First-principles data

Neutral antisite aluminum on the tantalum sublattice in Ta$_{2}$CoAl$_{3}$ intermetallic (space group R$\bar{3}$m) (pure-element reservoirs, 24-atom supercell) was studied in HSE06 (remark: doubtful: it includes the strain energy of another functional's geometry), where its formation energy equals 0.93 eV.

A neutral vacancy on the selenium sublattice in lithium copper indium selenide (LiCuIn$_{2}$Se$_{4}$) (space group I$\bar{4}$2m) (pure-element reservoirs, 32-atom supercell) was studied in r2SCAN, where its formation energy equals 2.65 eV.

Within r2SCAN, neutral antisite gallium on the ruthenium sublattice in RuPtGa$_{2}$ intermetallic (space group P4/mmm) (pure-element reservoirs, 32-atom supercell) is found to have a formation energy of 2.46 eV.

Within PBEsol, neutral antisite titanium on the tellurium sublattice in Na$_{2}$TiTeO$_{6}$ (space group R$\bar{3}$) (pure-element reservoirs, 40-atom supercell) (remark: doubtful) is found to have a formation energy of -3.12 eV.

A neutral selenium interstitial in TaW$_{3}$Se$_{5}$Te$_{3}$ (space group P3m1) (pure-element reservoirs, 48-atom supercell) was studied in r2SCAN (remark: doubtful: it includes the strain energy of another functional's geometry), where its formation energy equals 3.38 eV.

Within HSE06, a neutral vacancy on the niobium sublattice (site 1 of 3) in ordered Ta$_{0.375}$Nb$_{0.625}$P (space group P1) (pure-element reservoirs, 32-atom supercell) (remark: doubtful: it includes the strain energy of another functional's geometry) is found to have a formation energy of 5.37 eV.

Within PET-OMat-S (machine-learned potential), a neutral vacancy on the zinc sublattice in Cu$_{7}$Zn intermetallic (space group Fm$\bar{3}$m) (supercell of 32 atoms, under copper-rich conditions) is found to have a formation energy of 1.09 eV.

Within PBEsol, a neutral Sr vacancy (23-fold site) in Sr3VSi2O8 (space group P-3m1) (42-atom cell, from the pure elements) (remark: doubtful: the cell's symmetry or starting geometry may have kept it from a lower structure) is found to have a formation energy of 2.31 eV.

Within vdW-DF3-opt2, a neutral vacancy on the platinum sublattice (4-fold site) in barium platinum arsenide (BaPt$_{2}$As$_{2}$) (space group I4/mmm) (pure-element reservoirs, 30-atom supercell) (remark: doubtful: it includes the strain energy of another functional's geometry) is found to have a formation energy of 0.12 eV.

Within BEEF-vdW, neutral antisite strontium on the lanthanum sublattice (site 2 of 3) in SrLa$_{3}$Au$_{4}$ intermetallic (space group P4/mmm) (pure-element reservoirs, 32-atom supercell) (remark: doubtful: it includes the strain energy of another functional's geometry) is found to have a formation energy of 0.02 eV.

Within r2SCAN, a neutral vacancy on the potassium sublattice in ordered Rb$_{0.75}$K$_{0.25}$H (space group Pm$\bar{3}$m) (pure-element reservoirs, 32-atom supercell) is found to have a formation energy of 3.10 eV.

Neutral fluorine at an interstitial site in Cs$_{2}$Ga$_{3}$ intermetallic (space group Fmmm) (supercell of 30 atoms, under cesium-rich conditions) was studied in SevenNet-0 (machine-learned potential), where its formation energy equals -4.18 eV.

Within optB88-vdW, a neutral cadmium interstitial in ordered Cd$_{0.75}$Hg$_{0.25}$Se (space group Pm) (biaxially strained by -1.2% in the (100) plane ({0001} in hexagonal notation), cell of 32 atoms, elemental reference states) (remark: doubtful: it includes the strain energy of another functional's geometry) is found to have a formation energy of 0.83 eV.

Neutral antisite yttrium on the indium sublattice in yttrium nickel indium silicide (Y$_{3}$NiIn$_{3}$Si$_{2}$) (space group P31m) (pure-element reservoirs, 27-atom supercell) was studied in LDA (remark: doubtful: it includes the strain energy of another functional's geometry), where its formation energy equals -0.16 eV.

Within r²SCAN+rVV10, a neutral Zr vacancy in Zr2TiNi9 (space group P4/mmm) (48-atom cell, from the pure elements) is found to have a formation energy of 3.16 eV.

Neutral hydrogen at an interstitial site in InAl$_{7}$PAs$_{7}$ (space group Cm) (pure-element reservoirs, 32-atom supercell) was studied in r²SCAN+rVV10, where its formation energy equals 2.04 eV.

Within r2SCAN, a neutral vacancy on the tin sublattice (site 3 of 4) in Sn$_{12}$GeSiO$_{16}$ (space group P3m1) (pure-element reservoirs, 30-atom supercell) is found to have a formation energy of 3.60 eV.

Within PET-OMat-S+D3(BJ) (machine-learned potential), neutral antisite zinc on the magnesium sublattice in ordered Mg$_{0.5}$Zn$_{0.5}$S (space group Pna2$_{1}$) (pure-element reservoirs, 32-atom supercell) is found to have a formation energy of 1.29 eV.

Within PBEsol, a neutral palladium interstitial in palladium sulfide (Pd$_{6}$S) (space group P$\bar{3}$1c) (supercell of 42 atoms, under palladium-rich conditions) is found to have a formation energy of 3.09 eV.

Within PBEsol, neutral hydrogen at an interstitial site in ScCu$_{3}$Ga$_{2}$ intermetallic (space group P6$_{3}$/mmc) (pure-element reservoirs, 36-atom supercell) is found to have a formation energy of -0.29 eV.

A neutral As interstitial in InGa2Al3As6 (space group Pmm2) (24-atom cell, from the pure elements) was studied in rVV10 (remark: doubtful: it includes the strain energy of another functional's geometry), where its formation energy equals 3.37 eV.

A neutral Sb monovacancy (next to 8 Cs and 3 Rb) in ordered Cs2Rb0.5K0.5Sb (space group #187) (32-atom cell, from the pure elements) was studied in HSE06 (remark: doubtful: it includes the strain energy of another functional's geometry), where its formation energy equals 2.56 eV.

Within PBEsol, neutral antisite titanium on the aluminum sublattice (next to 4 Al, 4 Nb and 4 Ti) in Ti$_{2}$NbRuAl$_{4}$ intermetallic (space group Pmmm) (pure-element reservoirs, 32-atom supercell) is found to have a formation energy of 0.56 eV.

A neutral Ga vacancy (site 7 of 7) in Ga7AlAs7Sb (space group R3m) (48-atom cell, from the pure elements) was studied in r²SCAN+rVV10 (remark: doubtful: it includes the strain energy of another functional's geometry), where its formation energy equals 3.58 eV.